DFT results

Calculations on orthorhombic Ge2YZn2 [Cmcm, orthorhombic] with r²SCAN yield an orbital-resolved DOS at EF for Y 4d (eV⁻¹ per Y atom) of 0.45, an orbital-resolved DOS at EF for Zn 3d (eV⁻¹ per Zn atom) of 0.005, an orbital-resolved DOS at EF for Ge 4s (eV⁻¹ per Ge atom) of 0.020 and an orbital-resolved DOS at EF for Ge 4p (eV⁻¹ per Ge atom) of 0.28.
With r²SCAN, we obtain for tetragonal Ge2Pd7Sn [I4/mmm, tetragonal] a bare intraband plasma frequency ħω_p of 5.17 eV, an unscreened plasma energy (minimum over polarisation directions) of 5.00 eV, a plasmonic figure of merit −ε′/ε″ at 633 nm of 0.26, a solar absorptance αs (opaque) of 38 %, a light transmittance τv of a 10 nm layer of 25 % and a hyperbolic spectral bandwidth Δ(ħω) of 0.00 eV.
Calculations on cubic Ir6O19Sr4 [I23, cubic] with HSE yield a computed minimum direct band gap of 0.56 eV.
With r²SCAN, we obtain for monoclinic Li3S6V2Zr [C2/m, monoclinic] a formation energy from the elements of -1.55 eV atom⁻¹.
Calculations on tetragonal Rh3RuTi4 [P4/mmm, tetragonal] with r²SCAN yield a bare intraband plasma frequency ħω_p of 5.07 eV, an unscreened plasma energy (minimum over polarisation directions) of 4.04 eV, a lowest plasmon excitation energy of 10.85 eV, a solar absorptance αs (opaque) of 44 %, a light transmittance τv of a 10 nm layer of 24 % and a hyperbolic spectral bandwidth Δ(ħω) of 0.00 eV.
With r2SCAN shifted to the HSE06 gap, we obtain for monoclinic AmBa2O6Ta [C2/m, monoclinic] a n∞ of 2.02, an ion-clamped dielectric constant of 4.08, a real refractive index (589 nm) of 2.07, an optical birefringence (λ → ∞) of 0.048, a birefringence (λ = 589 nm) of 0.067 and an Abbe value of 20.
Calculations on monoclinic B2KO6Sb [Cc, monoclinic] with r²SCAN yield an energy spacing of the two uppermost valence bands of 0.16 eV.
With r²SCAN, we obtain for orthorhombic CuLaPtY [Amm2, orthorhombic] an elastic tensor component C11 of 107 GPa, an elastic tensor component C12 of 64.7 GPa, an elastic tensor component C13 of 71.7 GPa, an elastic tensor component C22 of 95.5 GPa, an elastic tensor component C23 of 59.9 GPa and an elastic tensor component C33 of 111 GPa.
Calculations on orthorhombic CuMn2Pt3 [Pmmm, orthorhombic] with r²SCAN yield an elastic tensor component C11 of 315 GPa, an elastic tensor component C12 of 160 GPa, an elastic tensor component C13 of 89.1 GPa, an elastic tensor component C22 of 257 GPa, an elastic tensor component C23 of 158 GPa and an elastic tensor component C33 of 327 GPa.
With r²SCAN, we obtain for N2BrCl [C2/c] a r²SCAN energy gap without spin-orbit interaction of 2.28 eV.
Calculations on monoclinic Ge2NiSr2 [C2/m, monoclinic] with r²SCAN yield a reflectance (λ = 450 nm) of 37 %, a reflectance (λ = 550 nm) of 41 %, a reflectance (λ = 633 nm) of 47 % and a reflectance (λ = 650 nm) of 46 %.
Calculations on monoclinic Ir3Ni2Rh [C2/c, monoclinic] with r²SCAN yield a mean Bader atomic volume of nickel of 10.0 Å3, a mean Bader atomic volume of rhodium of 13.3 Å3 and a mean Bader atomic volume of iridium of 14.9 Å3.